Calculated properties

SevenNet-l3i5+D3(BJ) (machine-learned potential) run on Al1 B2 N4 Sc1 [P-42m] finished: lowest Γ-point phonon frequency excluding acoustic modes (imaginary reported as negative) = 211.6 cm^-1
optB88-vdW run on L12 CrPt3 finished: lowest Γ-point phonon frequency excluding acoustic modes (imaginary reported as negative) = 115.3 cm^-1
MACE-MPA-0 (machine-learned potential) run on CaHf2Pb2 [P4/nmm] finished: lowest Γ-point phonon frequency excluding acoustic modes (imaginary reported as negative) = 27.81 cm^-1
EAM (force field) run on Fe9 Ni1 Pt2 [P4/mmm] (remark: doubtful: it relaxed to a cell whose proportions differ from the given one's by over 8%) finished: lowest Γ-point phonon frequency excluding acoustic modes (imaginary reported as negative) = 100.9 cm^-1